Simulation summary

- GaS, sheet: HSE06 hybrid DFT ionization energy 6.8 eV
- GeSe, freestanding sheet, uniaxial strain ε_xx = +2.25%, x ∥ shortest lattice vector: DFT (PBEsol) ionization energy 4.5 eV
- InSb3Te6, freestanding sheet: PW91 (remark: doubtful) ionization energy 5.1 eV
- ZrNCl, freestanding sheet, -2.4% in-plane biaxial strain: WC ionization energy 6.1 eV
- CoNiBr4, freestanding sheet, +2.25% in-plane biaxial strain: DFT (PBE) ionization energy 6.2 eV
- H2FeO2, sheet, +0.5% biaxial strain in its plane: HSE06 hybrid DFT ionization energy 2.5 eV
- HfSe2, freestanding sheet: DFT-LDA ionization energy 5.6 eV
- MoSe2, freestanding sheet: DFT (PBEsol) ionization energy 5.4 eV
- As2S3, freestanding sheet, uniaxial strain ε_yy = -1%, y in-plane and ⊥ shortest lattice vector: SCAN ionization energy 6.0 eV
- CrOCl, sheet, +1.6% biaxial strain in its plane: RPBE+U ionization energy 7.2 eV
- GeSSe, freestanding sheet: r2SCAN meta-GGA (remark: doubtful) ionization energy 5.8 eV
- Hf3Zr2S10, freestanding sheet, uniaxial strain ε_xx = +1%, x ∥ shortest lattice vector: r2SCAN meta-GGA ionization energy 6.8 eV
- HgZnBr4, freestanding sheet: DFT (PBE) ionization energy 6.7 eV
- BiSbTe3, sheet: WC ionization energy 5.2 eV
- Pt3S3Te2Se, freestanding sheet, +2% in-plane biaxial strain: DFT-LDA (remark: doubtful) ionization energy 5.2 eV
- WMoO6, sheet, +1% biaxial strain in its plane: HSE06 hybrid DFT (remark: doubtful) ionization energy 9.9 eV